Calculated properties

Formula & Space group & Functional & Result \\
\hline
W2Rh & I4/mmm & r2SCAN & CIELAB lightness L* 82; CIE 1976 a* coordinate 1; CIELAB yellow-blue coordinate b* -2; chroma C* 3 \\
CuZnGe2O6 & C2/c & r²SCAN+U & magnetic moment 0.0 μB/atom \\
SrNbO3 & Imma & r2SCAN & D(EF) 0.25 per eV per atom \\
AgUI6 & P-31m & r²SCAN+rVV10 & magnetic moment 0.0 μB/atom \\
Cr3FeAl2 & P4mm & r2SCAN & CIELAB lightness L* 77; CIE 1976 a* coordinate 2; CIELAB yellow-blue coordinate b* 1; chroma C* 2 \\
Ba3EuPa2O9 & C2 & r2SCAN & EFG tensor eigenvalue Vzz for Eu -7.47 ×10²¹ V/m²; electric field gradient asymmetry η at the europium nucleus 0.83; Eu NQCC (absolute value) 163 MHz; position of the highest-frequency peak in the europium NQR spectrum 44.3 MHz \\
Na3TbY2Te6 & C2/m & r²SCAN+rVV10 & hole mass along the b-axis 0.38 mₑ; hole effective mass along a 0.38 mₑ; hole effective mass perpendicular to the ab plane 2.4 mₑ \\
Co3InSnS2 & R-3m & r2SCAN & calculated band gap with SOC 0.00 eV \\
CaSc3Cu8 & P3m1 & r2SCAN & nearest-neighbour Cu–Cu distance 2.48 angstrom; nearest-neighbour bond length d(Sc–Cu) 2.82 angstrom; nearest-neighbour bond length d(Ca–Cu) 2.97 angstrom \\
Mn3Fe2Sb(PO4)6 & P1 & r²SCAN+U & mean Mn Bader volume 7.8 Å^3; mean Fe Bader volume 11.6 Å^3; mean Sb Bader volume 8.7 Å^3; mean P Bader volume 2.8 Å^3; mean O Bader volume 15.3 Å^3 \\
CaAgZnCl5 & C2/c & r²SCAN+rVV10 & mean atomic volume 26 A^3/atom \\
CoGa(BO3)2 & R-3 & r²SCAN+U & E(VB) − E(VB−1) 0.28 eV \\
C10H12N2O6S2 & P21/c & r²SCAN+rVV10 & S NQCC (absolute value) 2.53 MHz; position of the highest-frequency peak in the sulfur NQR spectrum 1.33 MHz \\
Sc4Ni2CuZn & R-3m & r2SCAN & resistivity × MFP, worst axis 11.7 ×10⁻¹⁶ Ω m² \\
C30H28N2O14Zn3 & P-1 & r²SCAN+rVV10 shifted to the HSE06 gap & long-wavelength refractive index 1.73; electronic contribution to the dielectric constant 3.00; 589 nm refractive index 1.78; optical anisotropy Δn in the long-wavelength limit 0.181; Δn at 589 nm 0.199; Abbe's number 21 \\
TiZnSn & Amm2 & r2SCAN & Ti 3d orbital occupancy per atom 3.2; centroid of the occupied Ti 3d PDOS (EF = 0) -1.64 eV; Zn 3d orbital occupancy per atom 9.9; centroid of the occupied Zn 3d PDOS (EF = 0) -7.77 eV; Sn 5s orbital occupancy per atom 1.5; centroid of the occupied Sn 5s PDOS (EF = 0) -8.20 eV \\